Computed values

compound, symmetry, case, method, remark, result
AlNi3, Pm-3m, "diffusion of interstitial B, at the highest saddle for diffusion in three dimensions, B next to 4 Ni and 2 Al", r2SCAN, "run without spin, though r2SCAN would give the crystal moments", net Bader charge of boron -0.41 e; Bader atomic volume of boron 8.2 Å^3
"amorphous mixed oxide of indium, gallium and zinc in the atomic proportions 5:1:6", -, "O atom (neighbours In at 2.07 Å (which has 5 O), In at 2.07 Å (5 O), In at 2.12 Å (5 O); 2.74 Å from the defect) at an O vacancy (charge +2; the missing O was bonded to 1 In, 1 Ga and 1 Zn; nearest metals Zn at 2.4 Å, Ga at 2.7 Å, In at 2.8 Å, Zn at 3.2 Å and Zn at 3.3 Å)", LAK on r2SCAN geometries, such values missed their lab check; a learned potential made the glass, ¹⁷O quadrupolar coupling constant C_Q 3.68 MHz; electric-field-gradient (EFG) asymmetry η 0.34
the gas-phase dissociation CF3CH=CHF → CF3CHCF + H, -, "parent molecule: (E)-1,3,3,3-tetrafluoropropene", PBE0-D3(BJ)//ωB97X-D3(BJ), not checked against measurements, "bond strength (BDE, 0 K) 4.68 eV"
surface reaction O2(ad) → 2 O(ad) on Ru(0001) with coadsorbed C2H5 (2.9 nm⁻²), -, 1.02 nm² cell, RPBE//rev-vdW-DF2, not checked against measurements; an adsorbed state may be short-lived; it may split as it lands; the search may have missed a lower arrangement of the layer, "reaction energy relative to isolated adsorbed species, without coadsorbate interactions -3.60 eV"
an isolated pair of neutral Li and Sc atoms, -, "lowest electronic state found, relative to the separate atoms", scalar-relativistic MP2, not checked against measurements, V(r = 2.2 Å) 0.672 eV; V(r = 2.4 Å) 0.470 eV
amorphous InGaZnO4 of low density (5.53 g/cm³), -, "In atom (with a share of the trapped electrons; neighbours O at 2.11, 2.14, 2.21, 2.24 and 2.34 Å; nearest metal In at 3.03 Å; 4.46 Å from the defect) at interstitial H (charge -1; as a hydroxyl; nearest metals Ga at 2.4 Å, In at 2.8 Å, In at 2.8 Å, Ga at 2.9 Å and Zn at 2.9 Å)", LAK on r2SCAN geometries, "such values missed their lab check, which had only other elements; a learned potential made the glass; it may ionize in a larger cell; metals trap two of the electrons, and in HSE06 such forms are almost never as stable as charge +1; includes a lasting rearrangement of the glass", indium-115 quadrupolar coupling C_Q 149 MHz; electric-field-gradient (EFG) asymmetry η 0.26
the gas-phase dissociative ionization e⁻ + TaF5(OMe2) → TaF4(OMe2)⁺ + F + 2 e⁻, -, -, PBE0-D3(BJ)//ωB97X-D3(BJ), not checked against measurements, thermochemical onset at 0 K 12.38 eV
wurtzite GaN co-doped with Sr (8.33% of cation sites) and Ti (8.33% of cation sites), -, "stress-free, one quasi-random Ga40Sr4Ti4N48 cell, lowest unconstrained path found for polarization reversal in 48 formula units", HSE06 on r2SCAN+rVV10 geometries, -, calculated VBM–CBM gap (at the transition state) 2.66 eV
the gas-phase dissociative electron attachment e⁻ + TiCpF3 → TiCpF2 + F⁻, -, -, B2GP-PLYP-D3(BJ)//ωB97X-D3(BJ), not checked against measurements, thermochemical onset at 0 K 2.02 eV
diamond-cubic Ge, Fd-3m, "substitutional Zn atom, charge -2, no free-carrier scattering, 1e20 defects/cm³", HSE06 (partly with r2SCAN force constants) + T-matrix and Boltzmann transport, the same calculation in r2SCAN missed its lab check on dopants that give free carriers, lattice thermal conductivity κ_L at 300 K for a boundary mean free path of 20 nm 7.51 W/mK; lattice thermal conductivity κ_L at 300 K for a boundary mean free path of 100 nm 15.4 W/mK; lattice thermal conductivity κ_L at 300 K for a boundary mean free path of 1000 nm 27.8 W/mK
α-quartz O2Si, P3221, "O vacancy defect, charge +1, spin 1/2, about C1 symmetry, nucleus: O with 2 Si at 1.61 Å, 4.2 Å from the atom with the most spin, mean of 2 alike", HSE06, this charge is never the stable one, a_iso(¹⁷O) -3.59 MHz; ¹⁷O dipolar hyperfine coupling T (A∥ = a_iso + 2T) -0.36 MHz; quadrupolar coupling constant χ of oxygen-17 -5.37 MHz; EFG asymmetry (V_xx − V_yy)/V_zz 0.21; N↑ − N↓ in the atom's Voronoi cell 0.002 electrons; net p-electron spin within the atom's projector augmented-wave sphere 0.001 electrons
B3 AlAs, -, Ru on the Al site, r2SCAN with HSE06 band edges, -, 0–0 transition energy for electron capture starting from charge state +1 1.07 eV; Franck-Condon shift d_FC for capture of an electron by a center of charge +1 0.23 eV; average phonon energy ⟨ħω⟩ for electron trapping at a defect of charge +1 33 meV; lower limit on the Huang–Rhys factor for electron capture by a center of charge +1 7.1; classical electron capture barrier for charge state +1 0.77 eV; emission linewidth at 300 K for electron capture by the +1 charge state 0.27 eV